Calculated properties

crystal & system & method & remark & result \\
\hline
m-zirconia & lanthanum-niobium pair (La$_{Zr}$–Nb$_{Zr}$), charge 0 & DFT-r2SCAN & such values missed their lab check, which had only other elements & initial-state Zr 3d core-level shift ΔE$_B$ with respect to the perfect crystal for the atom at 2.8 Å from the defect centre 0.07 eV \\
SiH$_2$Cl$_2$* → SiH$_2$Cl* + Cl* over Si-terminated NbSi$_2$(10$\bar{1}$2) in the presence of 7.8 CH$_3$ per nm² & 1.53 nm² cell & harmonic transition-state theory on optB88-vdW//rev-vdW-DF2 & the same calculation in rev-vdW-DF2 missed its lab check on clean surfaces' barriers; the surface itself rearranges; it may split as it lands; the layer rearranges into a higher form than its reference, and a lower one may exist; may include a further rebuilding of the surface & log10 of the forward rate constant in s⁻¹ at 200 °C -1.4; log10 of the forward rate constant in s⁻¹ at 300 °C 0.7; log10 of the forward rate constant in s⁻¹ at 400 °C 2.1 \\